Simulation summary

compound, method, remark, Cahill-Pohl minimum thermal conductivity at 300 K [W/(m K)], Cahill-Pohl minimum thermal conductivity at high temperature [W/(m K)], longitudinal speed of sound [km/s], transverse speed of sound [km/s]
"melt-quenched amorphous ZnO-Ga2O3-SiO2-In2O3 (13.8 mol% SiO2, 9.8 mol% Ga2O3 and 5.2 mol% In2O3, balance ZnO)", r2SCAN+rVV10, a learned potential made the glass, 0.97, 1.1, 5.20, 2.58
melt-quenched amorphous Si0.78C0.13N0.09 (mass density 2.483 g cm⁻³), r2SCAN+rVV10, a learned potential made the glass, 1.2, 1.5, 8.20, 4.93